Calculated properties

Calculations on InCuBr$_4$ (space group C2/m) (at a pressure of 1 GPa) with PBE+D3(BJ) (remark: doubtful) yield a direction-averaged hole mass m$_h$ (harmonic mean) of 1.791 m_0.